When bismuthinite (Bi2S3) (space group Pnma) (-2% uniaxial strain along [001]) is calculated with r2SCAN+D3(BJ), the calculated smallest direct gap is 1.613 eV. Experiment gives Bi2S3 (Pnma) a smallest direct gap of 1.7 eV (electrodeposited film). When Ac2S2Te (space group #164) is calculated with DFT-r2SCAN, the calculated smallest direct gap is 2.962 eV. When Al2SSe2 (space group #109) (under uniaxial strain of -3.6% in the [110] direction) is calculated with PBE0, the calculated smallest direct gap is 4.284 eV. When LiScPb2O6 (space group R3) (on the lattice of LiTiPb2O6) is calculated with DFT-HSE06, the calculated smallest direct gap is 2.223 eV. When CaBAsO5 (space group P3121) is calculated with r2SCAN0, the calculated smallest direct gap is 6.342 eV. We ran DD-RSH-CAM on ScPO4 (space group Cmcm) and found that its calculated smallest direct gap is 7.898 eV. When SiGe3N4O2 (space group #1) (+3% (001) biaxial strain) is calculated with B1WC, the calculated smallest direct gap is 4.402 eV. We ran DSH on LiLu2NbO6 (space group #14) (using the LiLa2NbO6 cell parameters) and found that its calculated smallest direct gap is 6.535 eV.